1. InGaZnO4 (P2/m), Ag on Ga's site, with its cations ordered, net spin 0 μB at charge 0 and 1 μB at charge -1: HISS (remark: this method missed its lab check) acceptor ionization energy (−/0) 1.79 eV, Ec − ε(−/0) 2.26 eV
2. β-ZrF₄ (100) surface, reaction Zr(C2H5)2* + 2 F* → Zr vacancy + ZrF2(C2H5)2(g) at a top Zr atom (originally bonded to 6 F), 1.54 nm² surface cell: RPBE//r2SCAN+rVV10 (remark: not checked against measurements) energy cost of releasing the etch product from the surface into the gas phase -0.16 eV
3. the reactant complex of the gas-phase reaction Si(CH3)3(OCH3) + Si(OH)(OSiH3)3 → Si(CH3)3(OSi(OSiH3)3) + CH3OH, singlet; second reactant: a molecular model of a lone silanol; surface modeled: silica: ωB97X-D3(BJ) d(H–O) for the bond formed by the reaction 1.78 angstrom, H-O MBO (bond formed on reaction) 0.06
4. aluminum (Fm-3m), relaxed using the r2SCAN functional: r2SCAN + Boltzmann transport with a constant mean free path (remark: this method missed its lab check) 1/(e·abs(mean RH)) at 295 K 14.3 ×10²² cm⁻³, μH/λ at 295 K (mean free path λ in nm) 0.823 cm²/(V s)
5. SiHMe3 adsorbed on bare Co(0001), coverage 1.19 per nm², intact: r2SCAN+rVV10 (remark: this method missed its lab check; at best metastable, as a reacted form is lower in r2SCAN+rVV10) adsorption energy, negative when adsorption is favourable -0.45 eV
6. D88 Zr₅Si₃, relaxed using the r2SCAN functional: PBEsol + Boltzmann transport with a constant relaxation time (remark: the same calculation in r2SCAN missed its lab check on Hall coefficients for a constant mean free path; a component's sign depends on the scattering that is assumed) low-field Hall coefficient R0 for H ∥ a at T = 295 K 0.395 ×10⁻¹⁰ m³/C, low-field ordinary Hall coefficient RH at 295 K for B ∥ c 10.5 ×10⁻¹⁰ m³/C, 295 K ordinary Hall coeff. (low field, avg. over directions, − for electrons, + for holes) 3.76 ×10⁻¹⁰ m³/C
7. the gas-phase dissociation Ni(MeCp)(OH) → Ni(OH) + MeCp: PBE0-D3(BJ)//ωB97X-D3(BJ) (remark: not checked against measurements) bond dissociation energy at 0 K 3.42 eV
8. Al-substituted m-phase HfO₂ (P21/c) with an Al cation fraction of 18.8% and a compensating O-vacancy fraction of 4.69%, zero stress, one Hf₂₆Al₆O₆₁ special quasirandom structure (SQS): DFT-r2SCAN (remark: not checked against measurements; the polar phase is strongly distorted) relative energy with respect to the ferroelectric Pca2_1 phase -92.1 meV per formula unit
9. initially clean rutile SnO₂(110) with 7.0 adsorbed HCl molecules per nm², 1.29 nm² surface cell: r2SCAN+rVV10 (remark: a rebuilt layer, which a real surface needn't reach; sensitive to the slab's thickness) back bonds broken per computational cell 2
10. amorphous ZrF4, reaction ZrCl* + F* + SiCl4(g) → ZrCl2* + SiFCl3(g) at a top Zr atom (originally bonded to 6 F), 1.39 nm² cell: r2SCAN+rVV10 (remark: not checked against measurements; a state may be metastable; one site of one small amorphous model) reaction energy for uptake of the ligand 0.08 eV
11. gas-phase dissociative electron attachment e⁻ + GeMeF → GeMe + F⁻: PBE0-D3(BJ)//ωB97X-D3(BJ) (remark: not checked against measurements) Eth (thermochemical, 0 K) 2.09 eV
12. (benzene)(1,3-cyclohexadiene)ruthenium adsorbed on bare Mo(110), coverage 0.89 per nm², intact: rev-vdW-DF2 (remark: partly dissociated, with a bond stretched by over 18%) shortest bond from adsorbate Ru to surface Mo 2.62 angstrom